First-principles data

## K2AsH in Cmcm
r2SCAN+rVV10 results
atomic volume: 30.7 Å3/atom

## La3RuO4N2 in Pc
DFT-r2SCAN results
atomic volume: 15.0 Å3/atom

## TlCoMn3O8 in P-3m1
r2SCAN+rVV10 results
atomic volume: 13.9 Å3/atom

## KCo2S2 in I4/mmm
DFT-PBE results
atomic volume: 17.8 Å3/atom

## Co3Zn2 in P41212
DFT-r2SCAN results
atomic volume: 12.0 Å3/atom

## KMg2Cd2P3 in R-3m
r2SCAN+rVV10 results
atomic volume: 23.4 Å3/atom

## LuBiSe3 in C2/m
r2SCAN+rVV10 results
atomic volume: 28.8 Å3/atom

## NaBe2AlSe4 in I-4
DFT-HSE06 results
atomic volume: 21.2 Å3/atom

## KBaTaS4 in I-4
DFT-r2SCAN results
atomic volume: 31.0 Å3/atom

## BeB2 in P63mc
DFT-r2SCAN results
atomic volume: 6.5 Å3/atom

## Cs2NiPdCl6 in Fm-3m
r2SCAN+U results
atomic volume: 25.1 Å3/atom

## KNbAs2 in I-42d
DFT-PBE results
atomic volume: 35.1 Å3/atom